| compound | space group | theory | remark | result | expt. |
|---|---|---|---|---|---|
| RhNi₃Pd₂ | P4/mmm | r²SCAN | - | ρ 10.65 g/cc; average nearest-neighbour interatomic distance 2.589 Å; length of lattice vector a 2.667 Å; c 10.78 Å; ⟨d⟩ from the Ni site to its 12 NNs 2.626 Å | - |
| B₅PN₂Sb₂ | I-4m2 | r²SCAN | - | ρ 5.197 g/cc; average nearest-neighbour interatomic distance 1.900 Å; length of lattice vector a 3.179 Å; c 22.55 Å; ⟨d⟩ from the N site to its 4 NNs 1.781 Å | - |
| WVS₂Se₂ | P-6m2 | r²SCAN+D3(BJ) | - | ρ 6.669 g/cc; average nearest-neighbour interatomic distance 2.446 Å; length of lattice vector a 3.241 Å; c 12.50 Å; ⟨d⟩ from the W site to its 6 NNs 2.518 Å | - |
| Zn₂La | Fd-3m | GGA-PBEsol | - | ρ 7.416 g/cc; average nearest-neighbour interatomic distance 2.934 Å; length of lattice vector a 7.846 Å; ⟨d⟩ from the La site to its 16 NNs 3.289 Å | - |
| PdTa2Ge2 | C2/m | r²SCAN | - | ρ 12.42 g/cc; average nearest-neighbour interatomic distance 2.525 Å; length of lattice vector a 10.92 Å; b lattice parameter 3.605 Å; c 9.732 Å; β (conventional cell) 121.1 degrees | - |
| Zr₂Nb₂Ge₃ | C2/m | r²SCAN | - | ρ 7.532 g/cc; average nearest-neighbour interatomic distance 2.694 Å; length of lattice vector a 10.65 Å; b lattice parameter 3.678 Å; c 7.154 Å; β (conventional cell) 112.8 degrees | - |
| MgScIr₄ | F-43m | GGA-PBEsol | - | ρ 14.26 g/cc; average nearest-neighbour interatomic distance 2.731 Å; length of lattice vector a 7.309 Å; ⟨d⟩ from the Sc site to its 16 NNs 3.064 Å | - |
| hcp Ru | - | r²SCAN | - | ρ 12.38 g/cc; average nearest-neighbour interatomic distance 2.644 Å; length of lattice vector a 2.709 Å; c 4.265 Å; ⟨d⟩ from the Ru site to its 12 NNs 2.677 Å | density = 12.4 g/cm³ (hexagonal), a = 2.699, c = 4.273 Å (hcp) |
| Rh₅Mn | P-3m1 | GGA-PBEsol | - | ρ 12.04 g/cc; average nearest-neighbour interatomic distance 2.594 Å; length of lattice vector a 2.649 Å; c 12.91 Å; ⟨d⟩ from the Mn site to its 12 NNs 2.594 Å | - |
| ZrNi₂As₂ | I4/mmm | r²SCAN | - | ρ 7.942 g/cc; average nearest-neighbour interatomic distance 2.444 Å; length of lattice vector a 3.698 Å; c 10.96 Å; ⟨d⟩ from the As site to its 5 NNs 2.392 Å | - |
| HfTa₂Fe₃ | P4/mmm | r²SCAN | - | ρ 13.29 g/cc; average nearest-neighbour interatomic distance 2.649 Å; length of lattice vector a 3.081 Å; c 9.316 Å; ⟨d⟩ from the Hf site to its 8 NNs 2.744 Å | - |
| C₁₂H₈AuN₅O₃ | C2 | HSE06+D3 | - | ρ 2.285 g/cc; average nearest-neighbour interatomic distance 1.187 Å; length of lattice vector a 26.09 Å; b lattice parameter 7.030 Å; c 3.715 Å; β (conventional cell) 94.67 degrees | - |
| Sc5Rh4Pd | P4/mmm | r²SCAN | - | ρ 7.297 g/cc; average nearest-neighbour interatomic distance 2.789 Å; length of lattice vector a 3.200 Å; c 16.51 Å; ⟨d⟩ from the Rh site to its 8 NNs 2.790 Å | - |
| C₆H₆Br₂N₂O | P-1 | HSE06+D3 | - | ρ 2.227 g/cc; average nearest-neighbour interatomic distance 1.266 Å; length of lattice vector a 7.533 Å; b lattice parameter 7.701 Å; c 7.770 Å; mean first-shell distance ⟨R⟩ for the Br site 2.318 Å | - |
| TaWSi | P-62m | r²SCAN | - | ρ 14.21 g/cc; average nearest-neighbour interatomic distance 2.560 Å; length of lattice vector a 6.922 Å; c 3.318 Å; ⟨d⟩ from the W site to its 4 NNs 2.523 Å | - |
| CdAsI | P21/m | rVV10 | - | ρ 5.011 g/cc; average nearest-neighbour interatomic distance 2.697 Å; length of lattice vector a 4.510 Å; b lattice parameter 4.164 Å; c 11.31 Å; β (conventional cell) 101.4 degrees | - |
| SnGe5Se6 | P2/m | r²SCAN | - | ρ 5.746 g/cc; average nearest-neighbour interatomic distance 2.802 Å; length of lattice vector a 6.982 Å; b lattice parameter 4.016 Å; c 9.849 Å; β (conventional cell) 90.11 degrees | - |
| VRuCu2 | P4/mmm | GGA-PBEsol | - | ρ 9.486 g/cc; average nearest-neighbour interatomic distance 2.455 Å; length of lattice vector a 3.471 Å; c 4.054 Å; ⟨d⟩ from the Cu site to its 12 NNs 2.597 Å | - |
| V3Co2 | C2/c | r²SCAN | - | ρ 7.543 g/cc; average nearest-neighbour interatomic distance 2.351 Å; length of lattice vector a 8.810 Å; b lattice parameter 4.418 Å; c 6.543 Å; β (conventional cell) 110.6 degrees | - |
| La₂NP | P4/nmm | r²SCAN | - | ρ 5.535 g/cc; average nearest-neighbour interatomic distance 2.536 Å; length of lattice vector a 4.629 Å; c 9.037 Å; ⟨d⟩ from the P site to its 14 NNs 3.531 Å | - |
| Sc2OS2 | P4/nmm | r²SCAN+D3(BJ) | - | ρ 3.322 g/cc; average nearest-neighbour interatomic distance 2.285 Å; length of lattice vector a 3.614 Å; c 13.02 Å; mean first-shell distance ⟨R⟩ for the Sc site 2.336 Å | - |
| HfAgSi₂ | P4/nmm | r²SCAN | - | ρ 8.552 g/cc; average nearest-neighbour interatomic distance 2.691 Å; length of lattice vector a 3.764 Å; c 9.387 Å; ⟨d⟩ from the Ag site to its 8 NNs 2.674 Å | - |
| CdMnSe₂ | R3m | r²SCAN | not the ground state | ρ 4.951 g/cc; average nearest-neighbour interatomic distance 2.575 Å; length of lattice vector a 4.267 Å; c 20.76 Å; ⟨d⟩ from the Se site to its 4 NNs 2.608 Å | - |
| Ti₃HfO | Pm-3m | r²SCAN | - | ρ 7.458 g/cc; average nearest-neighbour interatomic distance 2.286 Å; length of lattice vector a 4.222 Å; ⟨d⟩ from the Hf site to its 12 NNs 2.986 Å | - |